{"formula": "aluminum chromium fluoride AlCrF6", "sg": "R-3", "xc": "r2SCAN meta-GGA", "net magnetic moment μ [μB/atom]": 0.38}
{"formula": "Zn2SnSiP4", "sg": "I-4", "xc": "r2SCANh", "net magnetic moment μ [μB/atom]": 0.00}
{"formula": "Ba4Sc2Hf2O11", "sg": "I4/mmm", "xc": "r2SCAN meta-GGA", "net magnetic moment μ [μB/atom]": 0.00}
{"formula": "TaNb4S4", "sg": "Pm", "xc": "r2SCAN meta-GGA", "net magnetic moment μ [μB/atom]": 0.00}
{"formula": "Sc2ZrPb3B4", "sg": "P-6m2", "xc": "r2SCAN meta-GGA", "net magnetic moment μ [μB/atom]": 0.00}
{"formula": "Pd2GeIrTe2", "sg": "Pnma", "xc": "r2SCAN meta-GGA", "net magnetic moment μ [μB/atom]": 0.00}
{"formula": "manganese scandium aluminum oxide Mn2Sc3AlO8", "sg": "P4332", "xc": "r2SCANh", "net magnetic moment μ [μB/atom]": 0.00}
{"formula": "vanadium oxide V5O6", "sg": "Cm", "xc": "HSE06 hybrid DFT", "net magnetic moment μ [μB/atom]": 0.09}
{"formula": "Ti4GaGe3Sb3Te", "sg": "P-4m2", "xc": "GGA-PBEsol", "net magnetic moment μ [μB/atom]": 0.00}
{"formula": "calcium gold nitride Ca3AuN", "sg": "Pm-3m", "xc": "GGA-PBEsol", "net magnetic moment μ [μB/atom]": 0.00}
{"formula": "thallium tungsten oxide Tl2WO6", "sg": "P21/c", "xc": "r2SCAN meta-GGA", "net magnetic moment μ [μB/atom]": 0.00}
{"formula": "Zr-Rh-In-Al compound Zr7RhInAl", "sg": "P4/mmm", "xc": "GGA-PBEsol", "net magnetic moment μ [μB/atom]": 0.00}
{"formula": "BaPtGaO", "sg": "P4/nmm", "xc": "r2SCAN meta-GGA", "net magnetic moment μ [μB/atom]": 0.00}
{"formula": "samarium molybdenum oxide Sm2Mo3O12", "sg": "C2/c", "xc": "HSE06 hybrid DFT", "remark": "4f moments left out", "net magnetic moment μ [μB/atom]": 0.00}
{"formula": "Ba-Mg-Al compound Ba6Mg19Al4", "sg": "I4/mmm", "xc": "r2SCAN meta-GGA", "remark": "the magnetic order is undecided", "net magnetic moment μ [μB/atom]": 0.03}
{"formula": "Mo2ReGeSi5", "sg": "I4mm", "xc": "r2SCAN meta-GGA", "net magnetic moment μ [μB/atom]": 0.00}